compound & case & functional & remark & result \\
\hline
glassy GeS₂ & reaction Ge-S + NH3 → Ge-NH2 + H-S of one molecule with one Ge-S bond, host alone without the guest molecule, one representative 2.23 Å bond in a 109° Ge–S–Ge linkage, with 4 S ligands on the Ge to be attacked and 2 Ge on the leaving S & r2SCAN+rVV10 & a learned potential made the glass & net charge on the attacked Ge by Bader partitioning 1.39 e; Bader effective charge of the departing S atom -0.69 e \\
glassy GeSe₂ & reaction Ge-Se + H2O → Ge-OH + H-Se of one molecule with one Ge-Se bond, at one 2.4 Å bond picked for a low product, with the attacked Ge bonded to 4 Se, and the leaving Se to 1 Se and 1 Ge at an angle of 108° to the bond, before the molecule comes & r2SCAN+rVV10 & a learned potential made the glass & net charge on the attacked Ge by Bader partitioning 0.94 e; Bader effective charge of the departing Se atom -0.17 e \\
glassy GeSe & reaction Ge-Se + NH3 → Ge-NH2 + H-Se of one molecule with one Ge-Se bond, at the TS of a reactive Ge–Se bond of 2.51 Å, one chosen for a low product, attacked Ge bound to 3 Se, leaving Se bound to 2 Ge, angle 101° to the bond & r2SCAN+rVV10 & a learned potential made the glass; the attacked bond doesn't fully break & net charge on the attacked Ge by Bader partitioning 0.93 e; Bader effective charge of the departing Se atom -0.42 e; Bader charge of the molecule-derived N -1.36 e; Bader charge on the transferred H atom 0.09 e \\